First-principles data

Task: estimate the r²SCAN+rVV10 result for the etch step (*C)3Si(OH) + HBr(g) → (*C)3SiBr + H2O(g) (HBr replacing OH) on OH/4H-SiC(0001) (1 OH per surface Si site) (0.98 nm² cell) (remark: on the hexagonally stacked one of this polytype's two terraces; the saddle covers only a later part of the step; the saddle may be that of another motion).
Answer: Si-Br distance at the transition state (a bond that the reaction forms) 4.84 Å, O-H distance at the transition state (a bond that the reaction forms) 0.98 Å, Br-H distance at the transition state (a bond that the reaction breaks) 2.16 Å and Si-O distance at the transition state (a bond that the reaction breaks) 3.82 Å